Computed values

Task: estimate the PET-OMAD-S (machine-learned potential) result for a (010) slab of La2CuSi2 (space group No. 12) (film 8.4 angstroms in thickness).
Answer: specific surface energy 1.15 J m-2

Task: estimate the r2SCAN+D3(BJ) result for a sheet of W3Mo2S10 (space group Cm) (2 layers).
Answer: cleavage energy Ecl 0.48 J m-2